Simulation summary

Q: What does MACE-MPA-0 (machine-learned potential) give for Li3AlGa2O6 (space group C2/m, no. 12)?
A: The lowest q = 0 optical phonon frequency ν_opt (minus sign if imaginary) is 150.4 1/cm.

Task: estimate the r2SCAN result for InAl4P5 (space group I-4, no. 82).
Answer: lowest q = 0 optical phonon frequency ν_opt (minus sign if imaginary) 115.3 1/cm

Q: What does HSE06 give for AlHf4N4 (space group I4/m, no. 87) (at 8 GPa)?
A: The theoretical electronic band gap is 0.00 eV.

Task: estimate the rVV10 result for HfW2O8 (space group P-3m1) (+1.6% biaxial strain in the (0001) plane, other dimensions held) (remark: doubtful: it relaxed to a cell whose proportions differ from the given one's by over 8%).
Answer: strain energy per atom 4.913 meV per atom and mean biaxial stress (tension positive) 2.977 GPa

Q: What does HSE06 give for La2AuAg3 (space group Pmm2, no. 25) (at 4 GPa) (remark: without LO-TO splitting)?
A: The highest Γ-point phonon frequency is 167 1/cm.

Task: estimate the r2SCAN result for MgAl2Se2S2 (space group P2, no. 3).
Answer: static dielectric constant κ 7.2

Task: estimate the AM05 result for CaMgAu2In2 (space group P-3m1).
Answer: DOS near E_F (about ±0.2 eV) 0.402 states/eV per atom

Task: estimate the PET-OMat-S (machine-learned potential) result for BaRhCoP2 (space group I-4m2, no. 119) (on the lattice of BaRhCoAs2).
Answer: lowest q = 0 optical phonon frequency ν_opt (minus sign if imaginary) 56.97 1/cm